Simulation summary

freestanding (100)-oriented film of TiO2 in the α-PbO2 structure (Pbcn, 6 cation layers thick), 3 adsorbed H2O per face per 27 Å² surface unit cell, indices based on a 4.5 × 5.5 × 4.9 Å unit cell by LDA on r2SCAN+rVV10 geometries (remark: not checked against measurements; these methods wrongly put other TiO2 phases below rutile) → ΔE vs. bulk rutile (P42/mnm) + free H2O at 0 K -294.2 meV per cation, total energy of the uncleaved crystal relative to that of bulk rutile (space group P42/mnm) -28.2 meV per cation